Computed values

Crystal  Space group  Case  Method  Remark  Highest-frequency Γ mode without LO–TO splitting [1/cm]
B2S6SnTi  R-3  -0.5% (0001) biaxial strain  DFT-LDA  without LO-TO splitting  838
gold(I) iodide (AuI)  P-3m1  -  PET-MAD-S 1.6+D3(BJ) (machine-learned potential)  without LO-TO splitting  114
AgLa5  P4/mmm  +3% equibiaxial strain in (110), other strain components zero  HSE12s  without LO-TO splitting  88
Cd2HgS2Se  P1  -  r²SCAN  without LO-TO splitting  327